Computed values

formula & case & method & remark & reaction entropy at 298 K and 1 bar [J/(mol K)] & zero-point contribution to the reaction enthalpy [kJ/mol] \\
\hline
the gas-phase reaction Si(CH3)3(N(CH3)2) + Si(O)(OSiH3)3 → Si(CH2)(CH3)2(N(CH3)2) + Si(OH)(OSiH3)3 & second reactant: a molecular model of a non-bridging oxygen, which is an Si-O radical; surface modeled: silica & ωB97X-D3(BJ) & - & -1.9 & -4.5 \\
gas-phase oxidative addition Ru(chd)(CO)2 + Si2H6 → Ru(SiH3)2(chd)(CO)2 & chd: 1,3-cyclohexadiene & ωB97X-D3(BJ) & the path may end in a higher isomer of the product & -184.5 & 12.1 \\
gas-phase reaction Pt(acac)2 + Zn(C$_2$H$_5$)$_2$ → Pt(C$_2$H$_5$)(acac) + Zn(C$_2$H$_5$)(acac) & acac: acetylacetonate & ωB97X-D3(BJ) & a species has a lower, rearranged form & 19.5 & -6.4 \\
gas-phase reaction HfCpCl3 + Si(NH2)(OSiH3)3 → Hf(NH2)Cl3 + Si(OSiH3)3(cyclo[CHCHCHCHCH]) & second reactant: a molecular model of an amino group on oxide; surface modeled: silicon oxynitride & ωB97X-D3(BJ) & - & 13.5 & -6.4 \\
gas-phase reaction HN(CH3)2 + cyclo[OSiH2OSiH2OSiH2OSiH2] → CH3N(CH3)SiH2OSiH2OSiH2OSiH2OH & second reactant: a molecular model of a siloxane ring of four Si; surface modeled: silica & ωB97X-D3(BJ) & - & -154.0 & 1.6 \\
gas-phase formation of NbH(CH$_3$O)$_4$ and BH$_2$OCH$_3$ from Nb(CH$_3$O)$_5$ and BH$_3$ via ligand exchange & - & ωB97X-D3(BJ) & - & 20.3 & 7.7 \\
gas-phase reaction MoCp2 + SiH3OH → MoH(OSiH3)Cp2 & second reactant: a molecular model of a lone silanol, in its smallest model; surface modeled: silica & ωB97X-D3(BJ) & - & -205.1 & 10.2 \\
homogeneous gas reaction RhH(CO)$_4$ + CH$_3$ → Rh(CO)$_4$ + CH$_4$ (abstraction route) & - & ωB97X-D3(BJ) & - & -3.3 & 15.7 \\
gas-phase oxidative addition Rh(C2H4)Cp + H2O → RhH(C2H4)Cp(OH) & - & ωB97X-D3(BJ) & - & -150.3 & 7.2 \\
gas-phase reaction MoOCl4 + Si(OH)(OSiH3)3 → MoO(OSi(OSiH3)3)Cl3 + HCl & second reactant: a molecular model of a lone silanol; surface modeled: silica & ωB97X-D3(BJ) & the new group bends back onto the metal, which a surface may not allow & -65.3 & -6.3 \\
homogeneous gas reaction TiF$_4$ + SiCl$_3$ → TiF$_3$ + SiCl$_3$F (abstraction route) & - & ωB97X-D3(BJ) & - & 6.6 & 0.1 \\
gas-phase reaction HN(CH3)2 + SiF(OSiH3)3 → HF + Si(OSiH3)3(N(CH3)2) & second reactant: a molecular model of a fluoride; surface modeled: silica & ωB97X-D3(BJ) & - & -19.1 & -8.8 \\
gas-phase formation of AlHF$_2$ and SiH$_3$SiH$_2$F from AlF$_3$ and Si$_2$H$_6$ via ligand exchange & - & ωB97X-D3(BJ) & - & 23.7 & -1.4 \\
gas-phase formation of MoO$_2$BrCl and SiBrCl$_3$ from MoO$_2$Br$_2$ and SiCl$_4$ via ligand exchange & - & ωB97X-D3(BJ) & - & 18.5 & -0.3 \\
homogeneous gas reaction MoCl$_4$ + SiH$_3$ → MoCl$_3$ + SiH$_3$Cl (abstraction route) & - & ωB97X-D3(BJ) & - & 6.6 & 9.3 \\
gas-phase formation of MoClF$_5$ and SiH$_2$ClF from MoF$_6$ and SiH$_2$Cl$_2$ via ligand exchange & - & ωB97X-D3(BJ) & - & 19.0 & 0.2 \\
insertion channel of the gas-phase SiF$_2$ + MoCl$_5$ reaction leading to Mo(SiClF$_2$)Cl$_4$ & - & ωB97X-D3(BJ) & - & -172.1 & 7.9 \\
the gas-phase ligand exchange Si(CH3)3(N(CH3)2) + BH3 → SiH(CH3)2(N(CH3)2) + BH2CH3 & - & ωB97X-D3(BJ) & - & 29.8 & 3.0 \\
formation of RhH(OH)Cl(CO) from RhCl(CO) and H$_2$O by gas-phase oxidative addition & - & ωB97X-D3(BJ) & - & -135.6 & 3.1 \\
the gas-phase silylation CrO2Cl2 + Si2H6 → CrO2(SiH3)Cl + SiH3Cl & - & ωB97X-D3(BJ) & a species has a lower, rearranged form & 17.2 & 1.2 \\
formation of Ru(SiH$_2$Cl)(C$_6$H$_6$)Cl from Ru(C$_6$H$_6$) and SiH$_2$Cl$_2$ by gas-phase oxidative addition & - & ωB97X-D3(BJ) (ωB97X-V for some structures) & - & -161.0 & 7.1 \\
gas-phase reaction HfCp2Cl2 + SiH(OSiH3)3 → Hf(Si(OSiH3)3)CpCl2 + CpH & second reactant: a molecular model of a hydride; surface modeled: silica & ωB97X-D3(BJ) & - & 17.9 & -2.7 \\
gas-phase oxidative addition IrCp(CO) + H2O → IrHCp(OH)(CO) & - & ωB97X-D3(BJ) & - & -160.7 & 5.9 \\
gas-phase insertion reaction of SiH2 with PtCl2(CO)2 giving Pt(SiH2Cl)Cl(CO)2 & - & ωB97X-D3(BJ) & - & -150.4 & 15.8 \\